First-principles data

Calculations on the (11-20) surface of K4CdBi2 (R-3m) (6.1 Å film) with PET-MAD-S 1.6 (machine-learned potential) yield a surface energy of 0.24 J/m².
With LDA, we obtain for the (010) surface of Ga3AlN4 (Cm) (t_film = 4.7 Å) (remark: doubtful: it includes the strain energy of another functional's geometry) a surface energy of 2.34 J/m².
Calculations on the (010) surface of RbKPt2O4 (Amm2) (t_film = 11.8 Å) with MACE-MPA-0 (machine-learned potential) yield a surface energy of 0.19 J/m².
With HISS, we obtain for the (11-20) surface of Y3ScC2Se2 (P3m1) (t_film = 3.7 Å) (remark: doubtful: it includes the strain energy of another functional's geometry) a surface energy of 1.03 J/m².